Simulation summary

| Compound | Symmetry | Case | Theory | Remark | Surface energy σ [J/m²] |
|---|---|---|---|---|---|
| AuCaSb | P63mc | (10-10) facet, 16.1 Å slab | DFT-PBEsol | - | 0.97 |
| Au5Hf | C2/m | (100) facet, 13.2 Å slab | MACE-MPA-0 (machine-learned potential) | - | 0.91 |
| Mg2Y | I41/amd | (001) surface, 6.9 Å film | DFT-r2SCAN | - | 0.86 |
| In2Ba4O | I41/amd | (001) facet, 15.2 Å slab | DFT-r2SCAN | - | 0.53 |
| AlSiP3 | Pnma | (001) surface, 6.1 Å film | PET-OMAD-S (machine-learned potential) | - | 0.49 |
| Pd2InGa | P4/mmm | (110) surface, 4.3 Å film | DFT-HSE06 | doubtful: it includes the strain energy of another functional's geometry | 0.95 |
| RuWB4 | P-6m2 | (11-20) facet, 7.3 Å slab | DFT-r2SCAN | - | 3.23 |
| ZnKP | P-6m2 | (11-20) facet, 10.1 Å slab | DFT (LDA) | - | 0.81 |
| Pd2NbZr3 | P4/mmm | (110) facet, 9.5 Å slab | DFT-PBEsol | - | 1.80 |
| Zr6SiSb2 | P-62m | (10-10) facet, 13.0 Å slab | DFT-PBEsol | - | 1.64 |
| Hf4C2AsSe | P-6m2 | (11-20) facet, 8.5 Å slab | HSEsol | doubtful: it includes the strain energy of another functional's geometry | 2.42 |
| Y2CN2O2 | P-3m1 | (11-20) facet, 5.5 Å slab | DFT-r2SCAN | - | 1.14 |
| Mo6WNb3 | P21/m | (100) facet, 15.0 Å slab | PET-OMAD-S (machine-learned potential) | - | 3.12 |
| Sc2SbTe | P4/mmm | (110) facet, 11.6 Å slab | BEEF-vdW | doubtful: it includes the strain energy of another functional's geometry | 0.42 |
| CsGaP | Immm | (100) surface, 7.7 Å film | r2SCAN+D3(BJ)-ATM+SOC | doubtful: it includes the strain energy of another functional's geometry | 0.76 |
| Rh3IrMg4 | R-3m | (10-10) facet, 6.3 Å slab | BEEF-vdW | doubtful: it includes the strain energy of another functional's geometry | 1.82 |
| NiNb2 | I4/mcm | (100) facet, 6.2 Å slab | DFT-r2SCAN | - | 2.72 |
| Pt2Ta | Cmcm | (001) facet, 4.7 Å slab | PET-MAD-S 1.6 (machine-learned potential) | - | 1.87 |
| PdTi4S8 | I-4m2 | (001) facet, 9.9 Å slab | DFT-r2SCAN | - | 0.36 |
| ScAuIn | P63/mmc | (10-10) surface, 16.5 Å film | DFT (LDA) | doubtful: it includes the strain energy of another functional's geometry | 1.64 |
| Pd2B | Pnnm | (001) surface, 7.8 Å film | BEEF-vdW | doubtful: it includes the strain energy of another functional's geometry | 1.83 |
| Cu3Pd3Cr | P63/m | (0001) facet, 11.0 Å slab | PET-OMat-S (machine-learned potential) | not the ground state | 1.33 |
| NbZr5C6 | C2/m | (010) facet, 4.9 Å slab | optPBE-vdW | doubtful: it includes the strain energy of another functional's geometry | 3.36 |
| Al2Sr3Ge4 | C2/m | (110) facet, 15.8 Å slab | DFT-r2SCAN | - | 0.79 |
| AlGa3SeTe5 | Cm | (010) facet, 6.2 Å slab | DFT (LDA) | doubtful: it includes the strain energy of another functional's geometry | 0.46 |
| AlSr2O4 | I4/mmm | (100) facet, 9.4 Å slab | DFT-HSE06 | doubtful: it includes the strain energy of another functional's geometry | 0.90 |
| AlRu2La2 | Immm | (100) facet, 4.0 Å slab | DFT-PBEsol | - | 1.16 |
| CuNiCo | P4/nmm | (100) facet, 4.9 Å slab | PET-OMat-S (machine-learned potential) | - | 2.21 |
| AgLaSeTe | R-3m | (11-20) facet, 9.5 Å slab | HISS | doubtful: it includes the strain energy of another functional's geometry | 0.44 |
| MgNiO3 | R-3 | (0001) surface, 13.5 Å film | DFT-PBEsol | - | 0.85 |
| Heusler HfPd2Sn | Fm-3m | (110) surface, 4.6 Å film | optB88-vdW | doubtful: it includes the strain energy of another functional's geometry | 1.24 |
| FeB-type ZrSi | - | (110) facet, 5.0 Å slab | SevenNet-l3i5 (machine-learned potential) | - | 1.87 |